{"compound": "(1 1 0)-oriented tetragonal Au3InSb2 surface", "space_group": "I4/mmm", "system": "film 11.2 angstroms in thickness", "method": "r2SCAN meta-GGA", "theoretical E_gap [eV]": 0.0}